Simulation summary

r2SCAN (our DFT code, unrelaxed) predicts that B in a void of the film (site 2, with no as neighbours) at a contact of amorphous Ti0.50(Si,Ge)0.50 on Si0.5Ge0.5, sample 3 has a segregation energy E_seg from the bulk of 1.08 eV and a ΔΦBn of 0.094 eV.

HSE06 + SOC predicts that the indium impurity occupying silicon site 1 in plane 2, surrounded by 4 Si, at an amorphous Ti₀.₃₃Si₀.₆₇ contact on silicon (sample 2) has a segregation energy E_seg from the bulk of -0.63 eV and a ΔΦBn of 0.037 eV.

r2SCAN (VASP, relaxed) predicts that the aluminum impurity occupying silicon site 1 in plane 3, surrounded by 4 Si, at an amorphous Ti₀.₅₀Si₀.₅₀ contact on silicon (sample 11) has a segregation energy E_seg from the bulk of -0.66 eV, a ΔΦBn of 0.250 eV and a volume expansion caused by the dopant of 1.25 Å³.

HSE06 + SOC gives P substituting for Si on the film side of the interface between Si and amorphous Ni₀.₅₀Si₀.₅₀ (sample 2, site 1, coordinated by 3 Ni and 4 Si) a segregation energy E_seg from the bulk of -0.35 eV and a ΔΦBn of -0.101 eV.

HSE06 + SOC gives an amorphous Ti₀.₆₂(Si,Ge)0.38 contact on Si₀.₅Ge₀.₅ (sample 3) with In in place of the plane-1 Si atom at site 1 (adjacent to 3 Ti, 2 Ge and 1 Si) a segregation energy E_seg from the bulk of -1.25 eV and a ΔΦBn of -0.084 eV.

r2SCAN (VASP, unrelaxed) gives As for Ge in the film (site 4, with 4 Ti, 1 Ge and 2 Si as neighbours) at a contact of amorphous Ti0.62(Si,Ge)0.38 on Si0.5Ge0.5, sample 1 a segregation energy E_seg from the bulk of -1.10 eV and a ΔΦBn of -0.034 eV.

HSE06 + SOC gives substitutional Ga on Si site 3 (4 Ti and 2 Si neighbors) in layer 1 of the a-Ti₀.₅₀Si₀.₅₀/Si interface (sample 6) a segregation energy E_seg from the bulk of -1.17 eV and a ΔΦBn of 0.06 eV.

HSE06 + SOC gives interstitial C in an amorphous Ti₀.₅₀(Si,Ge)0.50 contact film on Si₀.₅Ge₀.₅ (site 3, 1 Ti and 4 Ge neighbors, sample 16) a segregation energy E_seg from the bulk of 0.35 eV and a ΔΦBn of 0.08 eV.

r2SCAN (VASP, unrelaxed) predicts that P for Si in plane 1 (site 1, with 3 Ti, 2 Ge and 1 Si as neighbours) at a contact of amorphous Ti0.62(Si,Ge)0.38 on Si0.5Ge0.5, sample 3 has a segregation energy E_seg from the bulk of -1.22 eV and a ΔΦBn of -0.176 eV.

HSE06 (VASP, unrelaxed, k points: 4) predicts that substitutional B on Si site 3 (3 Co and 2 Si neighbors) in layer 1 of the a-Co₀.₅₀Si₀.₅₀/Si interface (sample 4) has a segregation energy E_seg from the bulk of -0.59 eV and a ΔΦBn of 0.08 eV.

r2SCAN (our DFT code, on VASP's structure, k points: 4) gives substitutional S on Si site 2 (2 Ti and 3 Si neighbors) in layer 1 of the a-Ti₀.₅₀Si₀.₅₀/Si interface (sample 13) a segregation energy E_seg from the bulk of -1.64 eV and a ΔΦBn of -0.05 eV.

HSE06 + SOC predicts that substitutional Ga on Si site 1 (2 Ge and 2 Si neighbors) in layer 3 of the a-Ni₀.₅₀(Si,Ge)0.50/Si₀.₅Ge₀.₅ interface (sample 1) has a segregation energy E_seg from the bulk of -0.4 eV and a ΔΦBn of 0.425 eV.

r2SCAN (VASP, relaxed) gives the boron interstitial at site 2 (1 Ti and 2 Si neighbours) in an amorphous Ti₀.₅₀Si₀.₅₀ contact layer on silicon (sample 4) a segregation energy E_seg from the bulk of -0.77 eV, a ΔΦBn of 0.230 eV and a volume expansion caused by the dopant of 15.2 Å³.

r2SCAN (our DFT code, on VASP's structure, k points: 4) gives a-Ti₀.₃₃(Si,Ge)0.67/Si₀.₅Ge₀.₅ (contact sample 4, dopant: Se on Ge, plane 5, site 3, NN: 1 Ge, 3 Si) a segregation energy E_seg from the bulk of -0.33 eV and a ΔΦBn of -0.489 eV.

r2SCAN (VASP, relaxed, k points: 4) gives P for Si in plane 4 (site 1, with 4 Si as neighbours) at a contact of amorphous Ni0.50(Si,Ge)0.50 on Si0.5Ge0.5, sample 3 a segregation energy E_seg from the bulk of -0.52 eV, a ΔΦBn of -0.501 eV and a volume expansion caused by the dopant of -0.954 Å³.

r2SCAN (our DFT code, unrelaxed, cells: 4, spin orbit: False) predicts that substitutional Sb on Si site 4 (3 Ti and 2 Si neighbors) in layer 2 of the a-Ti₀.₅₀Si₀.₅₀/Si interface (sample 11) has a segregation energy E_seg from the bulk of -1.92 eV and a ΔΦBn of -0.107 eV.

HSE06 (our DFT code, unrelaxed, k points: 2, spin: True) gives Ga for Si in plane 2 (site 4, with 2 Co and 3 Si as neighbours) at a contact of amorphous Co0.50Si0.50 on Si, sample 1 a segregation energy E_seg from the bulk of -0.77 eV and a ΔΦBn of 0.100 eV.

r2SCAN (VASP, relaxed, k points: 4) predicts that Ga for Si in plane 2 (site 2, with 2 Ge and 2 Si as neighbours) at a contact of amorphous Ti0.50(Si,Ge)0.50 on Si0.5Ge0.5, sample 3 has a segregation energy E_seg from the bulk of -0.4 eV, a ΔΦBn of 0.200 eV and a volume expansion caused by the dopant of -3.32 Å³.

HSE06 + SOC gives substitutional Sn on Si site 3 (4 Ti and 2 Si neighbors) in layer 1 of the a-Ti₀.₅₀Si₀.₅₀/Si interface (sample 7) a segregation energy E_seg from the bulk of -0.01 eV and a ΔΦBn of -0.016 eV.

HSE06 + SOC predicts that the boron impurity occupying silicon site 1 in plane 2, surrounded by 4 Si, at an amorphous Ni₀.₅₀Si₀.₅₀ contact on silicon (sample 4) has a segregation energy E_seg from the bulk of -0.33 eV and a ΔΦBn of 0.390 eV.

r2SCAN (VASP, unrelaxed, k points: 4, spin orbit: False) predicts that substitutional Sn on Si site 2 (3 Hf and 3 Si neighbors) in layer 1 of the a-Hf₀.₅₀Si₀.₅₀/Si interface (sample 3) has a segregation energy E_seg from the bulk of 0.29 eV and a ΔΦBn of -0.013 eV.

HSE06 + SOC predicts that Sb for Si in plane 4 (site 1, with 4 Si as neighbours) at a contact of amorphous Mo0.33Si0.67 on Si, sample 2 has a segregation energy E_seg from the bulk of -0.66 eV and a ΔΦBn of -0.805 eV.

HSE06 (VASP, unrelaxed) gives As for Si in plane 2 (site 7, with 2 Ti and 4 Si as neighbours) at a contact of amorphous Ti0.50Si0.50 on Si, wide sample 1 a segregation energy E_seg from the bulk of -0.51 eV and a ΔΦBn of -0.115 eV.

HSE06 + SOC predicts that S for Si in plane 4 (site 1, with 2 Ge and 2 Si as neighbours) at a contact of amorphous Ti0.50(Si,Ge)0.50 on Si0.5Ge0.5, wide sample 5 has a segregation energy E_seg from the bulk of -1.24 eV and a ΔΦBn of -0.444 eV.

HSE06 (VASP, unrelaxed) predicts that the phosphorus impurity occupying silicon site 3 in plane 4, surrounded by 4 Si, at an amorphous Co₀.₅₀Si₀.₅₀ contact on silicon (sample 2) has a segregation energy E_seg from the bulk of -0.6 eV and a ΔΦBn of -1.21 eV.

r2SCAN (our DFT code, on VASP's structure) predicts that the boron impurity occupying silicon site 2 in plane 3, surrounded by 4 Si, at an amorphous Hf₀.₅₀Si₀.₅₀ contact on silicon (sample 1) has a segregation energy E_seg from the bulk of -0.52 eV and a ΔΦBn of 0.583 eV.

r2SCAN (our DFT code, on VASP's structure) gives As substituting for Si on the film side of the interface between Si and amorphous Y₀.₃₃Si₀.₆₇ (sample 4, site 3, coordinated by 3 Y and 3 Si) a segregation energy E_seg from the bulk of -1.26 eV and a ΔΦBn of 0.097 eV.

r2SCAN (VASP, relaxed, k points: 4) predicts that B substituting for Ge on the film side of the interface between Ge and amorphous Ti₀.₅₀Ge₀.₅₀ (sample 3, site 5, coordinated by 5 Ti and 3 Ge) has a segregation energy E_seg from the bulk of 0.27 eV, a ΔΦBn of -0.210 eV and a volume expansion caused by the dopant of -8.52 Å³.

HSE06 + SOC gives an amorphous Ti₀.₆₂(Si,Ge)0.38 contact on Si₀.₅Ge₀.₅ (sample 3) with Sn in place of the plane-1 Si atom at site 1 (adjacent to 3 Ti, 2 Ge and 1 Si) a segregation energy E_seg from the bulk of -0.31 eV and a ΔΦBn of -0.114 eV.

HSE06 + SOC predicts that substitutional As on Si site 1 (1 Co and 3 Si neighbors) in layer 1 of the a-Co₀.₅₀Si₀.₅₀/Si interface (sample 2) has a segregation energy E_seg from the bulk of -0.99 eV and a ΔΦBn of -0.260 eV.

r2SCAN (VASP, unrelaxed) gives the selenium impurity occupying silicon site 1 in plane 1, surrounded by 4 Si, at an amorphous Ni₀.₅₀Si₀.₅₀ contact on silicon (sample 3) a segregation energy E_seg from the bulk of -1.40 eV and a ΔΦBn of -0.789 eV.

r2SCAN (VASP, relaxed, force limit: 0.01) predicts that the a-Ti₀.₃₃Si₀.₆₇/Si interface (sample 4) with C in a cavity of the amorphous film (site 1, no adjacent atoms) has a segregation energy E_seg from the bulk of -0.13 eV, a ΔΦBn of -0.042 eV and a volume expansion caused by the dopant of 2.51 Å³.